Simulation summary

Formula & Case & Theory & Mean distance from C to 3 B neighbours (for the defect's C) [Å] & Net spin moment [μB] \\
\hline
c-boron nitride & vacancy–C complex (V$_\text{B}$–C$_\text{N}$), defect charge 0, point group C3v & r2SCAN & 1.550 & 2 \\